Simulation summary

Calculations on Zr4Co2In4Pb (P2/m) with r²SCAN yield a bulk modulus of 97 GPa. With HSE, we obtain for Ba3 O9 Sb2 Sr1 (P-1, triclinic) a computed band gap of 5.13 eV. With SCAN, we obtain for As14 Ba3 (P21/c, monoclinic) a density of 4.97 g/cm³. Calculations on Cd3 S2 Te1 (Fdd2, orthorhombic) with derived from DFT (r2SCAN) yield a band gap of the r2SCAN run from which G0W0 starts of 1.19 eV. With HSE, we obtain for K2HfSi3O9 (P63/m) a computed least direct gap of 6.85 eV. Calculations on Fe2 Ga3 (P-3m1, trigonal) with r²SCAN yield a computed band gap of 0.00 eV. Calculations on half-Heusler NbRhSn with the relaxation of a second structure type (r2SCAN) yield a computed change of the functional's gap to the PbFCl-type form of -0.88 eV and a change of volume to the PbFCl-type form of -7.6 %. With r²SCAN, we obtain for Co2 Ge2 La1 (I4/mmm, tetragonal) a formation energy of -0.54 eV per atom.